First-principles data

A Zn atom (bonded to 4 O at 1.93 to 1.99 Å) in amorphous InGaZnO4 of low density (5.24 g/cm³) (defect-free, quenched sample 1) was studied in LAK on r2SCAN geometries (remark: such values missed their lab check; a learned potential made the glass), where its zinc-67 quadrupolar coupling C_Q equals 11.6 MHz.